DFT results

Within PBEsol ΔSCF on r2SCAN+rVV10 geometries, a C atom (bonded to H and 2 C; one of 4 alike) of intact adsorbed benzotriazole on am-Al2O3 with a surface OH concentration of 7.2 per nm² (coverage 0.90 × 10¹⁴ cm⁻²) (remark: its lab check passed, but had no case like this; one small patch, and a learned potential made the glass; the surface is metastable, as it has a lower form) is found to have an EB(C 1s) (adsorbate-free surface E_vac = 0, calibrated to one experimental line) of 290.60 eV.
A C atom (in CH2O2; bonded to H and 2 O, and to C of the surface) of reacted HCOOH (turned into C2H5O2 (with CH3 from the slab, on Si)) on a-SiO2 with CH3 bonded to surface Si at 4.1 groups/nm² (coverage 0.69 × 10¹⁴ cm⁻²) was studied in HSE06 ΔSCF on r2SCAN+rVV10 geometries (remark: its lab check passed, but had no case like this; one small patch, and a learned potential made the glass; other products may be lower), where its EB(C 1s) (adsorbate-free surface E_vac = 0, calibrated to one experimental line) equals 293.33 eV.
A C atom (in C6H18HfN3; bonded to 3 H and N; one of 6 alike) of the adsorbed product of the step O-H* + Hf(NMe2)4 → O-Hf(NMe2)3* + HNMe2 on germanium (100) surface (2×1) whose dimers each carry one hydrogen atom and one OH group, with all the groups on the same side of the row (coverage 0.78 × 10¹⁴ cm⁻²) was studied in PBEsol ΔSCF on r2SCAN+rVV10 geometries (remark: its lab check passed, but had no case like this; the product may have lower forms), where its EB(C 1s) (adsorbate-free surface E_vac = 0, calibrated to one experimental line) equals 290.21 eV.
Within r2SCAN ΔSCF on r2SCAN+rVV10 geometries, a C atom (bonded to H and 2 C; one of 3 alike) of intact adsorbed pyridine on bare CoSi2(111), ending in a Si-Co-Si trilayer (coverage 0.91 per nm²) (remark: its lab check passed, but had no case like this) is found to have a C 1s binding energy (referenced to the Fermi level, calibrated to one measured line) of 285.01 eV.
A C atom (bonded to 3 H and Si; C-Si 1.86 Å; one of 2 alike) of intact adsorbed SiMe3(NMe2) on O(2×2)/Ru(0001) surface with hcp-site O at 1/4 ML coverage (coverage 0.99 × 10¹⁴ cm⁻²) was studied in RPBE ΔSCF on r2SCAN+rVV10 geometries (remark: its lab check passed, but had no case like this; the hole is probably overscreened in this small cell), where its C 1s binding energy (referenced to the Fermi level, calibrated to one measured line) equals 284.42 eV.
Within r2SCAN ΔSCF on r2SCAN+rVV10 geometries, a C atom (in C9H17HfN2; bonded to H, 2 C and Hf; one of 5 alike) of the adsorbed product of the step HfCp(NMe2)3 → Hf(C5H5)(NMe2)2* + NMe2* on clean (100) surface of silicon with p(2×2) ordering of buckled dimers (coverage 0.85 × 10¹⁴ cm⁻²) (remark: its lab check passed, but had no case like this; the product may have lower forms) is found to have an EB(C 1s) (adsorbate-free surface E_vac = 0, calibrated to one experimental line) of 290.13 eV.
Within HSE06 ΔSCF on r2SCAN+rVV10 geometries, a C atom (bonded to 3 H and C) of intact adsorbed EtOH on am-HfO2 with a surface OH concentration of 6.7 per nm² (coverage 0.84 × 10¹⁴ cm⁻²) (remark: its lab check passed, but had no case like this; one small patch, and a learned potential made the glass) is found to have an EB(C 1s) (adsorbate-free surface E_vac = 0, calibrated to one experimental line) of 289.73 eV.
Within r2SCAN ΔSCF on r2SCAN+rVV10 geometries, a C atom (bonded to 3 H and C; one of 3 alike) of intact adsorbed dicobalt hexacarbonyl tert-butylacetylene on Ir(111) with a quarter monolayer of O adsorbed at fcc hollows in a (2×2) pattern (coverage 0.98 × 10¹⁴ cm⁻²) (remark: its lab check passed, but had no case like this; at best metastable, as a reacted form is lower) is found to have a C 1s binding energy (referenced to the Fermi level, calibrated to one measured line) of 283.90 eV.
Within r2SCAN ΔSCF on r2SCAN+rVV10 geometries, a C atom (bonded to 3 H and C) of intact adsorbed BuOH on bare Cu(111) (coverage 1.14 per nm²) (remark: its lab check passed, but had no case like this; the hole is probably overscreened in this small cell) is found to have a C 1s binding energy (referenced to the Fermi level, calibrated to one measured line) of 284.65 eV.
A C atom (bonded to 2 C and 2 Co) of intact adsorbed dicobalt hexacarbonyl tert-butylacetylene on clean Rh(111) (coverage 1.01 × 10¹⁴ cm⁻²) was studied in RPBE ΔSCF on r2SCAN+rVV10 geometries (remark: its lab check passed, but had no case like this; at best metastable, as a reacted form is lower), where its C 1s binding energy (referenced to the Fermi level, calibrated to one measured line) equals 283.73 eV.
A C atom (in C7H10Pt; bonded to H and 2 C, and to 2 Co of the surface) of reacted Pt(MeCp)Me3 (split into C7H10Pt (on Co) and 2 × CH3 (on Co)) on clean Co(0001) (coverage 1.19 × 10¹⁴ cm⁻²) was studied in r2SCAN ΔSCF on r2SCAN+rVV10 geometries (remark: its lab check passed, but had no case like this; other products may be lower), where its C 1s binding energy (referenced to the Fermi level, calibrated to one measured line) equals 284.17 eV.
Within RPBE ΔSCF on r2SCAN+rVV10 geometries, a C atom (in CH3; bonded to 3 H, and to Al and 2 Ru of the surface) of reacted Pt(MeCp)Me3 (split into C8H12Pt (on Al and Ru), CH3 (on Al and Ru) and H (on Ru)) on clean RuAl(110) surface (coverage 1.00 × 10¹⁴ cm⁻²) (remark: its lab check passed, but had no case like this; other products may be lower) is found to have a C 1s binding energy (referenced to the Fermi level, calibrated to one measured line) of 284.19 eV.